First-principles data

We ran PBEsol on Cd<sub>4</sub>BeTe<sub>5</sub> in Imm2, orthorhombic (remark: doubtful) and found that its mean electronic relative permittivity is 8.688, its mean lattice thermal conductivity at 300 K is 3.758 W/(m K), its mean lattice thermal conductivity at 300 K with a single isotope of each element is 3.809 W/(m K) and its long-wavelength refractive index (mean over directions) is 2.947.
When RbHgBiBr<sub>6</sub> in P312, trigonal is calculated with r2SCAN, the mean electronic relative permittivity is 3.537, the long-wavelength refractive index (mean over directions) is 1.881 and the birefringence (extraordinary less ordinary index) is -0.228.
We ran PBEsol on Mg2Cd2Zn2Te5Se in C2 (remark: doubtful) and found that its mean electronic relative permittivity is 7.567 and its long-wavelength refractive index (mean over directions) is 2.751.
We ran r2SCAN on Cs<sub>3</sub>KAu<sub>2</sub>AsP in Pm, monoclinic (+1% biaxial strain in the (001) plane) (remark: doubtful) and found that its mean electronic relative permittivity is 6.250 and its long-wavelength refractive index (mean over directions) is 2.500.
When Tl3AsO4 in P63 is calculated with GAM, the mean electronic relative permittivity is 4.518, the long-wavelength refractive index (mean over directions) is 2.126 and the birefringence (extraordinary less ordinary index) is 0.046.
We ran LDA on BaSrCl<sub>4</sub> in R-3m, rhombohedral and found that its mean electronic relative permittivity is 3.006, its long-wavelength refractive index (mean over directions) is 1.734 and its birefringence (extraordinary less ordinary index) is 0.001.
We ran EV93 on RbVCl<sub>6</sub> in F-43m, cubic (remark: doubtful) and found that its mean electronic relative permittivity is 3.188 and its long-wavelength refractive index (mean over directions) is 1.785.
When SrAuSi<sub>2</sub>P<sub>3</sub> in P2<sub>1</sub>/m, monoclinic is calculated with PBEsol (remark: doubtful), the mean electronic relative permittivity is 11.94 and the long-wavelength refractive index (mean over directions) is 3.455.
When Li<sub>2</sub>HgSiSe<sub>4</sub> in I-42m, tetragonal is calculated with r2SCAN, the mean electronic relative permittivity is 6.125 and the long-wavelength refractive index (mean over directions) is 2.475.
We ran LDA on Sc2AsPO6 in R3m and found that its mean electronic relative permittivity is 4.046, its long-wavelength refractive index (mean over directions) is 2.011 and its birefringence (extraordinary less ordinary index) is -0.143.
We ran PBEsol on Ca<sub>2</sub>ZrTiN<sub>4</sub> in P4mm, tetragonal (remark: doubtful: two programs disagree under PBEsol) and found that its mean electronic relative permittivity is 7.879 and its long-wavelength refractive index (mean over directions) is 2.807.
When SrMgAsBr in P4/nmm, tetragonal (on the lattice of BaMgAsBr) is calculated with PBEsol, the mean electronic relative permittivity is 7.442 and the long-wavelength refractive index (mean over directions) is 2.728.
We ran PBEsol on CaPb2SnTe4 in P4/mmm (+1.2% biaxial strain in the (001) plane) (remark: doubtful) and found that its mean electronic relative permittivity is 24.25 and its long-wavelength refractive index (mean over directions) is 4.925.
We ran PBEsol on Al2ZnSnN4 in Pm (remark: doubtful) and found that its mean electronic relative permittivity is 6.128 and its long-wavelength refractive index (mean over directions) is 2.475.
We ran r2SCAN+D3(BJ)-ATM on Rb2MgI3Cl in Immm and found that its mean electronic relative permittivity is 3.070 and its long-wavelength refractive index (mean over directions) is 1.752.
We ran PBEsol+D3(BJ) on magnesium orthogermanate in P-3m1, trigonal and found that its mean electronic relative permittivity is 3.131, its long-wavelength refractive index (mean over directions) is 1.770 and its birefringence (extraordinary less ordinary index) is 0.064. When Mg2GeO4 (spinel, Fd-3m) is measured, the refractive index is 1.768 (at 589 nm).
When CsRhSe2 in R-3m is calculated with PBEsol (remark: doubtful), the mean electronic relative permittivity is 13.39, the mean lattice thermal conductivity at 300 K is 3.378 W/(m K), the lattice thermal conductivity across the c axis at 300 K is 4.130 W/(m K), the lattice thermal conductivity along the c axis at 300 K is 1.874 W/(m K), the mean lattice thermal conductivity at 300 K with a single isotope of each element is 3.403 W/(m K) and the long-wavelength refractive index (mean over directions) is 3.660.
When CsLiS in R-3m is calculated with PBEsol (remark: doubtful), the mean electronic relative permittivity is 4.710 and the long-wavelength refractive index (mean over directions) is 2.170.
When ScIn<sub>2</sub>N<sub>3</sub> in Imm2, orthorhombic is calculated with PBEsol (remark: doubtful), the mean electronic relative permittivity is 7.211, the mean lattice thermal conductivity at 300 K is 45.49 W/(m K), the mean lattice thermal conductivity at 300 K with a single isotope of each element is 45.73 W/(m K) and the long-wavelength refractive index (mean over directions) is 2.685.
We ran PBEsol on InGaTe<sub>5</sub> in I-4, tetragonal (remark: doubtful) and found that its mean electronic relative permittivity is 16.84 and its long-wavelength refractive index (mean over directions) is 4.104.
When CsRb<sub>3</sub>Te<sub>4</sub> in Pm, monoclinic is calculated with r2SCAN, the mean electronic relative permittivity is 5.070 and the long-wavelength refractive index (mean over directions) is 2.252.
When monoclinic LiAuPbTe2 in #13 is calculated with N12 (remark: doubtful), the mean electronic relative permittivity is 12.05 and the long-wavelength refractive index (mean over directions) is 3.471.
We ran r2SCAN on La<sub>2</sub>S<sub>2</sub>Se in Immm, orthorhombic and found that its mean electronic relative permittivity is 5.198 and its long-wavelength refractive index (mean over directions) is 2.280.
We ran AK13 on Ba3As2O8 in R-3m and found that its mean electronic relative permittivity is 3.109, its long-wavelength refractive index (mean over directions) is 1.763 and its birefringence (extraordinary less ordinary index) is 0.025.